crystal	symmetry	system	functional	remark	result
MgO	Fm-3m	Pb on Mg's site, neutral	HSE06 (partly with r2SCAN force constants) + T-matrix and Boltzmann transport	the same calculation in r2SCAN missed its lab check	k_L (300 K, defect conc. 1e17 cm⁻³) 54.8 W/mK; κ_L at room temperature with 1 × 10¹⁸ defects/cm³ 54.0 W/mK; lattice thermal conductivity at room temperature for a defect concentration of 1 × 10¹⁹ cm⁻³ 49.8 W/mK; lattice thermal conductivity at room temperature for a defect concentration of 1 × 10²⁰ cm⁻³ 33.9 W/mK; κ_ph (T = 300 K, n_def = 1 × 10²¹ cm⁻³) 11.7 W/mK
zinc-blende GeSi	F-43m	Br on Ge's site, ordered model, charge +1, no free-carrier scattering, 1e20 defects/cm³	HSE06 (partly with r2SCAN force constants) + T-matrix and Boltzmann transport	the same calculation in r2SCAN missed its lab check on dopants that give free carriers; rough, as its electronic state depends on the k-points; the real, disordered material conducts heat much less well; rough, as an atom is too loosely held to be harmonic	κ_lat at room temperature with boundary scattering (L = 20 nm) 7.26 W/mK; κ_lat at room temperature with boundary scattering (L = 100 nm) 13.1 W/mK; κ_lat at room temperature with boundary scattering (L = 1000 nm) 20.0 W/mK
InAs	-	substitutional Cl on the As site (Cl_{As}), charge +2, defect conc. 1E20 cm-3, w/o free-carrier scattering	r2SCAN + T-matrix and Boltzmann transport	this method missed its lab check on dopants that give free carriers; the host's gap nearly or wholly closes in this functional	κ_L (300 K, defect mass perturbation only) 22.8 W/mK
ZnInGaO4	R3m	substitutional Ta on the Ga site (Ta_{Ga}), modeled as ordered, 1 x 10^20 defects per cm^3 of charge +2, ignoring phonon scattering by free carriers, mean over all directions	HSE06 (partly with r2SCAN force constants) + T-matrix and Boltzmann transport	the same calculation in r2SCAN missed its lab check on dopants that give free carriers; the defect's scattering is probably a little low; the real, disordered material conducts heat much less well	κ_lat at room temperature with boundary scattering (L = 20 nm) 5.00 W/mK; κ_lat at room temperature with boundary scattering (L = 100 nm) 8.49 W/mK; κ_lat at room temperature with boundary scattering (L = 1000 nm) 14.1 W/mK
tetragonal GeO2	-	substitutional Hf on the Ge site (Hf_{Ge}), charge state 0, defect concentration 1×10²⁰ cm⁻³, orientational average	r2SCAN + T-matrix and Boltzmann transport	this method missed its lab check	κ_L (300 K, defect mass perturbation only) 41.7 W/mK; κ_lat at room temperature with the defect modeled as a pure force-constant perturbation 45.7 W/mK
AlN	-	Zn at an interstitial site (Zn_{i}), charge +2, defect conc. 1E20 cm-3, w/o free-carrier scattering	r2SCAN + T-matrix and Boltzmann transport	this method missed its lab check on dopants that give free carriers; the defect's scattering is probably a little low	κ_lat perpendicular to c at room temperature 126 W/mK; κ_L ∥ c at room temperature 112 W/mK
C	Fd-3m	interstitial Si, neutral, 2 unpaired electrons	r2SCAN + T-matrix and Boltzmann transport	this method missed its lab check; leaves out scattering by the defect's spin or reorientation	k_L (300 K, defect conc. 1e17 cm⁻³) 2320 W/mK; κ_L at room temperature with 1 × 10¹⁸ defects/cm³ 2130 W/mK; lattice thermal conductivity at room temperature for a defect concentration of 1 × 10¹⁹ cm⁻³ 1380 W/mK; lattice thermal conductivity at room temperature for a defect concentration of 1 × 10²⁰ cm⁻³ 532 W/mK
corundum-type Ga2O3	-	substitutional F on the O site (F_{O}), charge +1, defect conc. 1E20 cm-3, w/o free-carrier scattering	HSE06 (partly with r2SCAN force constants) + T-matrix and Boltzmann transport	the same calculation in r2SCAN missed its lab check on dopants that give free carriers; the defect's scattering is probably a little low	κ_lat perpendicular to c at room temperature 13.8 W/mK; κ_L ∥ c at room temperature 15.2 W/mK
rutile SnO2	-	substitutional Ga on the Sn site (Ga_{Sn}), charge state -1, free-carrier scattering neglected, defect concentration 1 × 10²⁰ cm⁻³, directionally averaged	PBEsol (partly with r2SCAN force constants) + T-matrix and Boltzmann transport	the same calculation in r2SCAN missed its lab check on dopants that give free carriers	κ_L (300 K, defect mass perturbation only) 36.0 W/mK
3C-SiC	F-43m	Hf on Si's site, neutral, 1e20 defects/cm³	HSE06 (partly with r2SCAN force constants) + T-matrix and Boltzmann transport	the same calculation in r2SCAN missed its lab check; from a small supercell, whose images affect the defect strongly	κ_L (300 K, defect mass perturbation only) 183 W/mK; κ_lat at room temperature with the defect modeled as a pure force-constant perturbation 302 W/mK
GaP	-	substitutional Co on the Ga site (Co_{Ga}), defect charge -1, spin moment 3 μ_B, phonon-electron scattering not included	PBEsol (partly with r2SCAN force constants) + T-matrix and Boltzmann transport	the same calculation in r2SCAN missed its lab check on dopants that give free carriers; the defect's scattering is probably a little low; leaves out scattering by the defect's spin or reorientation; the change in the bonds probably reaches beyond the atoms calculated	k_L (300 K, defect conc. 1e17 cm⁻³) 96.9 W/mK; κ_L at room temperature with 1 × 10¹⁸ defects/cm³ 96.6 W/mK; lattice thermal conductivity at room temperature for a defect concentration of 1 × 10¹⁹ cm⁻³ 94.0 W/mK; lattice thermal conductivity at room temperature for a defect concentration of 1 × 10²⁰ cm⁻³ 77.2 W/mK; κ_ph (T = 300 K, n_def = 1 × 10²¹ cm⁻³) 41.5 W/mK
zinc-blende GaAs	F-43m	Na on Ga's site, charge -2, no free-carrier scattering	r2SCAN + T-matrix and Boltzmann transport	this method missed its lab check on dopants that give free carriers; the defect's scattering is probably a little low	k_L (300 K, defect conc. 1e17 cm⁻³) 42.4 W/mK; κ_L at room temperature with 1 × 10¹⁸ defects/cm³ 41.0 W/mK; lattice thermal conductivity at room temperature for a defect concentration of 1 × 10¹⁹ cm⁻³ 34.0 W/mK; lattice thermal conductivity at room temperature for a defect concentration of 1 × 10²⁰ cm⁻³ 19.5 W/mK; κ_ph (T = 300 K, n_def = 1 × 10²¹ cm⁻³) 7.05 W/mK
bixbyite In2O3	-	substitutional Ge on the In site (Ge_{In}), +1 charge state on the S6 indium site, excluding phonon scattering by free carriers	HSE06 (partly with r2SCAN force constants) + T-matrix and Boltzmann transport	the same calculation in r2SCAN missed its lab check on dopants that give free carriers; the defect's scattering is probably a little low	k_L (300 K, defect conc. 1e17 cm⁻³) 12.8 W/mK; κ_L at room temperature with 1 × 10¹⁸ defects/cm³ 12.8 W/mK; lattice thermal conductivity at room temperature for a defect concentration of 1 × 10¹⁹ cm⁻³ 12.7 W/mK; lattice thermal conductivity at room temperature for a defect concentration of 1 × 10²⁰ cm⁻³ 12.2 W/mK; κ_ph (T = 300 K, n_def = 1 × 10²¹ cm⁻³) 9.83 W/mK
Si	-	As at an interstitial site (As_{i}), charge +1, defect conc. 1E20 cm-3, w/o free-carrier scattering	PBEsol (partly with r2SCAN force constants) + T-matrix and Boltzmann transport	the same calculation in r2SCAN missed its lab check on dopants that give free carriers; from a small supercell, whose images affect the defect strongly	κ_lat at room temperature with boundary scattering (L = 20 nm) 10.3 W/mK; κ_lat at room temperature with boundary scattering (L = 100 nm) 17.2 W/mK; κ_lat at room temperature with boundary scattering (L = 1000 nm) 25.6 W/mK
zinc-blende AlP	F-43m	As on Al's site, charge +2, no free-carrier scattering, 1e20 defects/cm³	r2SCAN + T-matrix and Boltzmann transport	this method missed its lab check on dopants that give free carriers	κ_L (300 K, defect mass perturbation only) 61.0 W/mK
α-Al2O3	R-3c	As on Al's site, charge +2, no free-carrier scattering, 1e20 defects/cm³, averaged over directions	HSE06 (partly with r2SCAN force constants) + T-matrix and Boltzmann transport	the same calculation in r2SCAN missed its lab check on dopants that give free carriers; the defect's scattering is probably a little low	κ_lat at room temperature with boundary scattering (L = 20 nm) 11.1 W/mK; κ_lat at room temperature with boundary scattering (L = 100 nm) 17.7 W/mK; κ_lat at room temperature with boundary scattering (L = 1000 nm) 26.1 W/mK